Q: What does SCAN give for a 2D form of Si4H?
A: The VBM depth below vacuum is 4.99 eV.

Task: estimate the PBEsol result for the point defect Va_O^× in rutile vanadium dioxide (P42/mnm) (24-atom cell).
Answer: average DOS within approximately ±0.4 eV of the Fermi level 0.570 states/eV per atom, spin polarization near the Fermi level 48.89 %, net μ_spin per cell 8.047 μ_B and max. atomic spin moment m_s 1.327 μ_B